First-principles data

crystal	space group	theory	density [g/cm³]	energy above competing phases [meV/atom]	cohesive energy [eV/atom]
silver gold gallium telluride Ag3AuGa4Te8	Pc	r2SCAN+rVV10	6.30	14	3.12